{"compound": "CsCuO2 (cesium copper oxide)", "space_group": "No. 63", "method": "r2SCAN meta-GGA", "rms vibrational amplitude of cesium along a single axis at T = 298 K [Å]": 0.152, "rms vibrational amplitude of copper along a single axis at T = 298 K [Å]": 0.118, "rms vibrational amplitude of oxygen along a single axis at T = 298 K [Å]": 0.146}
{"compound": "Rb2HfF6 (rubidium hafnium fluoride)", "space_group": "No. 164", "method": "r2SCAN meta-GGA", "rms vibrational amplitude of rubidium along a single axis at T = 298 K [Å]": 0.141, "rms vibrational amplitude of hafnium along a single axis at T = 298 K [Å]": 0.110, "rms vibrational amplitude of fluorine along a single axis at T = 298 K [Å]": 0.167}
{"compound": "YMgGaS4 (yttrium magnesium gallium sulfide)", "space_group": "No. 74", "method": "r2SCAN meta-GGA", "rms vibrational amplitude of yttrium along a single axis at T = 298 K [Å]": 0.093, "rms vibrational amplitude of magnesium along a single axis at T = 298 K [Å]": 0.111, "rms vibrational amplitude of gallium along a single axis at T = 298 K [Å]": 0.088, "rms vibrational amplitude of sulfur along a single axis at T = 298 K [Å]": 0.093}
{"compound": "Sr2HoMoO6 (strontium holmium molybdenum oxide)", "space_group": "No. 14", "method": "r2SCAN+U", "rms vibrational amplitude of strontium along a single axis at T = 298 K [Å]": 0.090, "rms vibrational amplitude of holmium along a single axis at T = 298 K [Å]": 0.062, "rms vibrational amplitude of molybdenum along a single axis at T = 298 K [Å]": 0.057, "rms vibrational amplitude of oxygen along a single axis at T = 298 K [Å]": 0.093}